DFT results

Within r²SCAN, TiH (space group Fm-3m) is found to have a cell volume per atom of 9.1 A^3/atom.
LiGaAl intermetallic (space group #65) was studied in r²SCAN, where its cell volume per atom equals 15.7 A^3/atom.
Within r2SCAN+rVV10, the potassium sodium beryllium fluoride K3NaBe2F8 (space group #164) is found to have a cell volume per atom of 13.4 A^3/atom.
Within r²SCAN, Ca3N2 (calcium nitride) (space group #12) is found to have a cell volume per atom of 17.1 A^3/atom.